With PBE+D3(BJ), we obtain for MgCdPI (P3m1, No. 156) ((0001) in-plane biaxial strain of -1%) (remark: without LO-TO splitting) a highest-frequency Γ mode without LO–TO splitting of 401 1/cm.

With PBE, we obtain for dicesium trisulfide (Cmc21, No. 36) (remark: without LO-TO splitting) a highest-frequency Γ mode without LO–TO splitting of 452 1/cm.